{"compound": "BaTe3", "space_group": "P-421m", "method": "r²SCAN", "smallest principal value of the conduction-band effective mass tensor [m0]": 0.48, "effective electron mass mn* in the direction of largest mass [m0]": 1.83, "CB to CB+1 separation ΔE at the CBM k-point [eV]": 0.41, "minimum CB to CB+1 separation ΔE_min around the CBM [eV]": 0.31, "splitting between the spin-up and spin-down conduction band minima [eV]": 0.00, "smallest principal effective mass of holes [m0]": 1.42}